DFT results

| Crystal | Symmetry | Theory | Remark | Enthalpy of mixing ΔH_mix from the R3̄m end members NaSbSe₂ and NaSbS₂ [meV/atom] |
|---|---|---|---|---|
| NaSbSeS | P2/m | DFT (r2SCAN) | doubtful: the cell and its end members may not have kept one structure | 11.62 |